AlZnCa [C2/m, monoclinic], point defect O_i (q = 0), 36-atom simulation cell by DFT (r2SCAN) => maximum host-atom displacement 0.152 angstrom
AuRbCsP [P2_1/m, monoclinic], point defect H_i (q = 0), 32-atom simulation cell by DFT (r2SCAN) => maximum host-atom displacement 0.182 angstrom
CuAu6 [P4/mmm, tetragonal], point defect C_i (q = 0), 28-atom simulation cell by DFT (r2SCAN) => maximum host-atom displacement 1.005 angstrom
Cu3Ni3Ti2 [R32, rhombohedral], point defect B_i (q = 0), 32-atom simulation cell by DFT (r2SCAN) => maximum host-atom displacement 0.381 angstrom
LaPd6Cu6 [C2/m], neutral N interstitial, 26-atom cell by DFT (r2SCAN) => maximum host-atom displacement 0.374 angstrom
NbTaN [P-3m1, trigonal], point defect H_i (q = 0), 24-atom simulation cell by DFT (r2SCAN) => maximum host-atom displacement 0.034 angstrom
Au3YCa2 [Cmmm, orthorhombic], point defect Y_Ca (q = 0), 24-atom simulation cell by DFT (r2SCAN) => maximum host-atom displacement 0.108 angstrom
nickelous sulfate [Cmcm, orthorhombic], point defect O_i (q = 0), 48-atom simulation cell by DFT (r2SCAN) (remark: not the ground state) => maximum host-atom displacement 0.840 angstrom
AlIn3P2Sb2 [Cmm2, orthorhombic], point defect P_i (q = 0), 32-atom simulation cell by hybrid DFT (HSE06) => maximum host-atom displacement 1.077 angstrom
Ga2PdY3Mg3 [P31m, trigonal], point defect Y_i (q = 0), 27-atom simulation cell by DFT (r2SCAN) (remark: doubtful: a label or description may not fit the structure that was computed) => maximum host-atom displacement 3.192 angstrom
ZrTaC2 [R-3m], neutral B interstitial, 32-atom cell by DFT (r2SCAN) => maximum host-atom displacement 0.437 angstrom
NaBH3 [P-1], neutral B interstitial, 60-atom cell by hybrid DFT (HSE06) => maximum host-atom displacement 1.894 angstrom
BeSr2P2 [Cmc2_1, orthorhombic], point defect Li_i (q = 0), 30-atom simulation cell by DFT (r2SCAN) => maximum host-atom displacement 0.345 angstrom
Al2Ga6NP7 [Pm, monoclinic], point defect H_i (q = 0), 32-atom simulation cell by DFT (r2SCAN) => maximum host-atom displacement 0.514 angstrom
CuWTi2 [P4/mmm, tetragonal], point defect V_Ti (q = 0), 32-atom simulation cell by DFT (r2SCAN) => maximum host-atom displacement 0.071 angstrom
Rh3La4 [I-43d, cubic], point defect Rh_i (q = 0), 28-atom simulation cell by DFT (r2SCAN) => maximum host-atom displacement 1.254 angstrom
BiVO4 [Pnna], neutral O interstitial, 48-atom cell by hybrid DFT (HSE06) => maximum host-atom displacement 0.890 angstrom
La2Ir3CuAl4 [C222], neutral Al interstitial, 30-atom cell by DFT (r2SCAN) => maximum host-atom displacement 1.870 angstrom
NbSi4C5 [I-4m2, tetragonal], point defect V_C (q = 0) (site 2 of 3), 50-atom simulation cell by DFT (r2SCAN) (remark: doubtful: the cells may differ in a second way, such as a distortion that only some of them made, so their differences needn't come from the stated change) => maximum host-atom displacement 0.159 angstrom
NaMnBi [P4/nmm], neutral Mn interstitial, 24-atom cell by DFT (PBEsol) => maximum host-atom displacement 1.095 angstrom
HfZr3P4 [Pm-3m], neutral C interstitial, 32-atom cell by DFT (r2SCAN) => maximum host-atom displacement 0.255 angstrom
Y2In3Al3N8 [P-4], neutral O interstitial, 32-atom cell by DFT (r2SCAN) => maximum host-atom displacement 0.851 angstrom
Ba2F2BrI [P4mm], neutral H interstitial, 24-atom cell by hybrid DFT (HSE06) => maximum host-atom displacement 0.137 angstrom
V5P3 [P6_3/mcm, hexagonal], point defect C_i (q = 0), 32-atom simulation cell by DFT (r2SCAN) => maximum host-atom displacement 0.077 angstrom